Calculated properties

crystal & symmetry & method & remark & energy of mixing from ZrV2WN2 and ZrV2WC2 in the Pmma structure [meV/atom] \\
\hline
orthorhombic Zr4V8W4CN7 & No. 42 & DFT-HSE06 & doubtful: it includes the strain energy of another functional's geometry & 1.846 \\
Zr4V8W4C7N & Fmm2 & r²SCAN+SOC & doubtful: it includes the strain energy of another functional's geometry & 9.266 \\